Task: estimate the HSE06+D3 result for Ge$_{2}$H$_{4}$O$_{2}$SSe [No. 7].
Answer: theoretical minimum direct band gap 3.660 eV and reciprocal of the direction-averaged inverse hole effective mass 1.179 m_e